Calculated properties

compound	system	functional	remark	result
a-InGaZnO₄ (low density, 5.53 g/cc)	O atom (bonded to 1 In and 2 Zn; 2.68 Å from the defect) at interstitial H (charge +1; as a hydroxyl; nearest metals Zn at 2.4 Å, Zn at 2.4 Å, Zn at 2.4 Å, Ga at 2.4 Å and In at 2.7 Å)	LAK on r²SCAN geometries	such values missed their lab check; a learned potential made the glass	quadrupole coupling C_Q of ¹⁷O 5.30 MHz
amorphous In-Ga-Zn oxide (In:Ga:Zn = 3:1:1)	O atom (bonded to 3 In; 2.83 Å from the defect) at an O vacancy holding one H (charge +1; as H on metal; the missing O was bonded to 2 In, 1 Ga and 1 Zn; nearest metals Ga at 1.9 Å, In at 2.4 Å, In at 2.5 Å, Zn at 2.6 Å and In at 3.4 Å)	r2SCAN	such values missed their lab check; a learned potential made the glass	quadrupole coupling C_Q of ¹⁷O 5.64 MHz; field-gradient asymmetry η 0.31